Computed values

Ga6AlInAs7Sb [Cm] by evGW0@r2SCAN => theoretical electronic band gap 1.16 eV
Y4SiSbTe2 [P2/m], neutral Si on the Te site (site 1 of 2), 32 atoms/cell by hybrid DFT (HSE06) => density of states within about 0.4 eV of the Fermi energy 0.175 states/eV per atom
TiTa2Ge6 (001) [C222], 6.7 Å slab by hybrid DFT (HSE06) => density of states within about 0.2 eV of the Fermi energy 0.567 states/eV per atom
Sr2Mg4InGa3 [P-4m2], neutral In-on-Ga antisite (4-fold site), 30-atom cell by r2SCAN-L => density of states within about 0.4 eV of the Fermi energy 0.516 states/eV per atom
VCu2 [P6/mmm] by WC => density of states within about 0.2 eV of the Fermi energy 0.408 states/eV per atom, Fermi-surface average of vF 3.639 10⁵ m/s
NbIrCo4 [F-43m], Mn-for-Co substitution, 1 in every 16 substituted by HISS (remark: doubtful: the cell isn't fully relaxed) => density of states within about 0.4 eV of the Fermi energy 0.344 states/eV per atom, spin polarisation in the vicinity of the Fermi level -13.80 %, net spin magnetic moment per cell 33.03 μ_B, maximum local spin moment 3.872 μ_B
Ra3Mg2Sb4 [C2/m] by DFT (r2SCAN) => a-axis lattice constant 18.65 Å, unit-cell edge length b 4.959 Å, c 8.014 Å
Sr5Sn2, film, in (001) orientation,, film thickness ~8 Å by DFT (LDA) (remark: doubtful) => vacuum work function 2.36 eV
NiAs-type VS [P63/mmc] by vdW-DF2 => density of states within about 0.4 eV of the Fermi energy 1.057 states/eV per atom
InAl5N3P3 [P3m1], Ge substituting for P (next to 3 Al and 1 In), 1 in 12 by r2SCAN-L => density of states within about 0.4 eV of the Fermi energy 0.086 states/eV per atom
La3IrSn3Ge2 (10-10) [P-62m], 19.8 Å slab by DFT (PBEsol) (remark: doubtful: the cells may differ in a second way, such as a distortion that only some of them made, so their differences needn't come from the stated change) => vacuum work function 2.76 eV
Pt2Zn4AlSi [P-6m2] by hybrid DFT (HSE06) => density of states within about 0.2 eV of the Fermi energy 0.124 states/eV per atom
La2Zr2O5Te2 [I4/mmm] by DFT (r2SCAN) => E_form -3.14 eV atom⁻¹
Pa3As4 [I-43d], Ge substituting for As, 1 in 16 by hybrid DFT (HSE06) => density of states within about 0.4 eV of the Fermi energy 0.962 states/eV per atom
ZnBF5 [C2/c], Bi-for-Zn substitution, 1 in every 4 substituted by hybrid DFT (HSE06) (remark: doubtful: two programs disagree under PBEsol) => maximum local spin moment 0.231 μ_B
AgZn4 [C2/m] by HSEsol => density of states within about 0.2 eV of the Fermi energy 0.221 states/eV per atom